With DFT-HSE06, we obtain for silver phosphate (Ag3PO4) in P-3m1 (uniaxial ε_[11-20] = +1%, ε_⊥ = 0) an average nearest-neighbor distance of 1.817 Å, a distance from silver to the closest atom in its first coordination shell of 2.267 Å and a longest center-to-vertex distance in the Ag coordination polyhedron of 2.683 Å.
Calculations on AgPbSeI in R3m (fixed NaPbSeI cell) with DFT-r2SCAN yield an average nearest-neighbor distance of 3.014 Å and an average Ag-site bond length (6 nearest neighbors) of 3.061 Å.